[PBEsol] α-cristobalite SiO2(101) with 4.9 single silanols per nm², band of the O-H stretch of weakly hydrogen-bonded OH bonded to Si (one mode per cell) at the reacting site after the step O-H* + HfCp(NMe2)3 → O-Hf(C5H5)(NMe2)2* + HNMe2, 1.6 nm² cell (remark: not checked against measurements; the product may have lower forms; rough, from few k-points): I_IR per cell (in-plane, x + y) = 460 km/mol
[r²SCAN+rVV10] otherwise H-passivated (110) surface of Si, band of the bend of SiH bonded to Ge and two Si (2 modes per cell) at the reacting site before the step Cl* + H* → HCl(g) (at two bonded surface atoms (Si-Cl and Ge-H)), cell area 1.3 nm² (remark: not checked against measurements; this method's intensities are noisy on Si and Ge, and weak ones by twofold or more): infrared intensity I_⊥ (per cell, field perpendicular to the surface plane) = 1.5 km/mol